We ran r2SCAN on the (001) rutile molybdenum dioxide surface (d_slab = 6.7 Å) and found that its average nearest-neighbor distance is 1.916 Å, its extent of the slab's atomic coordinates along the surface normal is 5.293 Å and its shortest interatomic distance d_min is 1.872 Å.
When the (110) Ge₂Si₃ surface (C2/m) (7.7 Å layer with hydrogen surface passivation) is calculated with PBEsol, the excess energy per unit surface area vs. the bulk and free H₂ molecules is 0.301 J/m².
We ran LDA on the point defect Ga_Al (site 3 of 6) in Ru₄IrCu₃Al₆ (Amm2) (Ga doping level: 8.33%) and found that its electronic DOS in a window of about ±0.4 eV centered on the Fermi energy is 0.500 states/eV per atom.
We ran PBEsol on CaNi₂Si₂ (I4/mmm) and found that its electronic DOS in a window of about ±0.2 eV centered on the Fermi energy is 0.577 states/eV per atom.
When an ultrathin sheet of GeSSe is calculated with PBE (remark: doubtful), the electron work function is 5.79 eV.
When the point defect P_C in Si₃C (R3̄m) (1 out of 8) is calculated with PBEsol, the electronic DOS in a window of about ±0.4 eV centered on the Fermi energy is 0.205 states/eV per atom.
When the (110) surface of SnS2 (I-42d) (9.5 Å film) is calculated with PBE, the theoretical band gap is 1.36 eV. Measurements on bulk SnS2 (hexagonal, P-3m1) find a band gap of 2.3 eV.
We ran PBE on the (100) Fe₂CoNi₃ surface (C2) (d_slab = 6.1 Å) and found that its electron work function is 4.88 eV.
When the point defect S_Se[0] (next to 3 Sn) in TiSn₃S₆Se₂ (Cm) (24-atom supercell, elemental reference states) is calculated with PBE, the formation energy is -0.02 eV.
When the (110) surface of ZrTiSi4 (F222) (6.4 Å film) is calculated with LDA (remark: doubtful: it includes the strain energy of another functional's geometry), the E_surf is 2.25 J/m².
We ran PBE on Cl substituting for Se in PdTeSe (P3m1) (1 in 9) and found that its electronic DOS in a window of about ±0.4 eV centered on the Fermi energy is 0.446 states/eV per atom.
We ran HSE06@PBE on Ga₂Al₂PAs₃ (P4̄m2) and found that its theoretical largest energy gap near the Fermi level is 1.908 eV and its theoretical HOMO-LUMO gap is 1.908 eV.
We ran PBEsol on AgCuAl (P3m1) and found that its electronic DOS in a window of about ±0.4 eV centered on the Fermi energy is 0.314 states/eV per atom.
We ran PBE on CrSi2-type niobium digermanide and found that its ΔEf is -0.35 eV atom⁻¹. As measured, it has a formation enthalpy of -20.8 kcal/mol (298 K).
When chalcopyrite InGaP2 (I-42d) is calculated with PBEsol, the ΔEf is -0.30 eV atom⁻¹.
When the (001) B1 indium nitride surface (d_slab = 9.4 Å) is calculated with PBE+SOC (remark: doubtful: it includes the strain energy of another functional's geometry), the E_surf is 0.78 J/m².
We ran PBE on the point defect Sᵢ[0] in Cd₅S₃Se₂ (Cm) (30-atom supercell, elemental reference states) and found that its formation energy is 1.39 eV.
We ran HSEsol on the point defect In_Al[0] (site 1 of 2) in ScInAl₂N₄ (P2/m) (32-atom supercell) and found that its theoretical largest energy gap near the Fermi level is 2.874 eV and its theoretical HOMO-LUMO gap is 2.874 eV.
We ran HSE06+D4 on the (101) defect stannite zinc thiogallate surface (d_slab = 18.6 Å) and found that its theoretical lowest direct bandgap is 3.032 eV.
When BiSb₃Se₃Te₃ (Cm) is calculated with rev-vdW-DF2, the volume per atom is 30.3 Å³ per atom.
When Zn₂SeTe (P3m1) is calculated with SevenNet-0 (machine-learned potential) (remark: without LO-TO splitting), the highest phonon wavenumber at q = 0 (without LO–TO splitting) is 185 cm-1.
When Ga₂SeS (R3m) is calculated with PBE+D3(BJ), the ΔEf is -0.64 eV atom⁻¹.
We ran PBE on the point defect v_Zr[0] in HfZrN₂ (P6̄m2) (36-atom supercell) and found that its electronic DOS in a window of about ±0.4 eV centered on the Fermi energy is 0.265 states/eV per atom.
When Pt substituting for Ir in C15 CaIr2 (Fd-3m) (1 in 16) is calculated with PBEsol, the cell length a is 7.492 Å, the avg. dopant–NN distance (6 neighbors) is 2.683 Å and the relative change in volume per atom is 0.279 %.
We ran PBE on the (001) CuAl₄ surface (I4/m) (d_slab = 5.9 Å) (remark: doubtful: it includes the strain energy of another functional's geometry) and found that its E_surf is 0.95 J/m².
We ran PBE on a (100) slab of LaCoSi (thickness ≈ 8 Å, indices referred to the ordered cell, Ga substituted for the outermost Si) and found that its electron work function is 3.19 eV.
We ran HSE06+D3(BJ) on an ultrathin sheet of rhombohedral antimony selenide (number of layers: 2) (remark: doubtful: the step to a band edge, which was taken from another method's bands, may not hold here) and found that its theoretical band gap is 0.51 eV. In the lab, bulk Sb2Se3 (phase not stated) shows a band gap of 1.2 eV (direct, approximate value).
We ran PBE on the point defect Pt_Cu in Be₄CuZn (F4̄3m) (Pt doping level: 25%) and found that its electronic DOS in a window of about ±0.4 eV centered on the Fermi energy is 0.137 states/eV per atom.
When the (112̄0) strontium subnitride surface (R3̄m) (d_slab = 7.6 Å) is calculated with PBE, the electron affinity χ is 1.80 eV.
We ran PET-OMat-S+D3(BJ) (machine-learned potential) on In₂SeS (Cm) and found that its volume per atom is 27.7 Å³ per atom.
When the (101) RhPb₂ surface (I4/mcm) (d_slab = 4.4 Å) is calculated with PET-OMat-S (machine-learned potential), the E_surf is 0.56 J/m².
When Ti₂NbCo₄Al₅ (Pm) is calculated with PBEsol, the electronic DOS in a window of about ±0.4 eV centered on the Fermi energy is 0.791 states/eV per atom and the ΔH_mix relative to Ti₃Co₄Al₅ (Pm) and Nb₃Co₄Al₅ (Pm) is 5.103 meV per atom.